DFT results

PBEsol predicts that orthorhombic MgZnO$_{2}$ [Pmmn] (at 8 GPa) (remark: without LO-TO splitting) has a highest phonon wavenumber at q = 0 (without LO–TO splitting) of 554 cm^-1.
LDA gives orthorhombic SnZn$_{3}$Se$_{2}$Te$_{2}$ [Amm2] (remark: without LO-TO splitting) a highest phonon wavenumber at q = 0 (without LO–TO splitting) of 230 cm^-1.
MACE-MPA-0 (machine-learned potential) predicts that tetragonal CaMnRhP$_{2}$ [I-4m2] (+1% uniaxial strain along [100]) (remark: without LO-TO splitting) has a highest phonon wavenumber at q = 0 (without LO–TO splitting) of 321 cm^-1.
PBEsol gives monoclinic PbCd$_{3}$Se$_{2}$Te$_{2}$ [Cm] (remark: without LO-TO splitting) a highest phonon wavenumber at q = 0 (without LO–TO splitting) of 142 cm^-1.
PBEsol predicts that tetragonal VCr$_{2}$ [I4/mmm] (remark: without LO-TO splitting) has a highest phonon wavenumber at q = 0 (without LO–TO splitting) of 359 cm^-1.
PBEsol predicts that orthorhombic Zr$_{2}$TiSiO$_{8}$ [Imm2] (remark: without LO-TO splitting) has a highest phonon wavenumber at q = 0 (without LO–TO splitting) of 824 cm^-1.
HSE06 predicts that CaHf2Ir2 [I4/mmm] (remark: without LO-TO splitting) has a highest phonon wavenumber at q = 0 (without LO–TO splitting) of 208 cm^-1.
HSE06 gives tetragonal W$_{2}$IrNi [P4/mmm] (remark: without LO-TO splitting) a highest phonon wavenumber at q = 0 (without LO–TO splitting) of 230 cm^-1.
PBEsol predicts that TiZn2Ga [P4/mmm] (on the lattice of VZn2Ga) (remark: without LO-TO splitting) has a highest phonon wavenumber at q = 0 (without LO–TO splitting) of 316 cm^-1.
HSE06 gives monoclinic YHOSe [P2$_{1}$/m] (-4.5% biaxial strain in the (001) plane) (remark: without LO-TO splitting) a highest phonon wavenumber at q = 0 (without LO–TO splitting) of 3713 cm^-1.
PBEsol predicts that orthorhombic Mg$_{2}$ZnO$_{3}$ [Immm] (remark: without LO-TO splitting) has a highest phonon wavenumber at q = 0 (without LO–TO splitting) of 488 cm^-1.
r2SCAN predicts that orthorhombic In$_{2}$Ga$_{2}$N$_{3}$As [Pmm2] (on the lattice of In2Al2N3As) (remark: without LO-TO splitting) has a highest phonon wavenumber at q = 0 (without LO–TO splitting) of 582 cm^-1.
r2SCAN gives rhombohedral CdZn$_{3}$O$_{4}$ [R3m] (remark: without LO-TO splitting) a highest phonon wavenumber at q = 0 (without LO–TO splitting) of 586 cm^-1.
HSE06+D3 predicts that tetragonal zirconium tetrachloride [I-42m] (remark: without LO-TO splitting) has a highest phonon wavenumber at q = 0 (without LO–TO splitting) of 410 cm^-1.
PBEsol gives tetragonal TaAu$_{6}$Al [P4/mmm] (remark: without LO-TO splitting) a highest phonon wavenumber at q = 0 (without LO–TO splitting) of 249 cm^-1.
LDA gives tetragonal InSn [P4/mmm] (+2% uniaxial strain along [100]) (remark: doubtful: the k-mesh, or the interpolation on it, may be too coarse; without LO-TO splitting) a highest phonon wavenumber at q = 0 (without LO–TO splitting) of 93 cm^-1.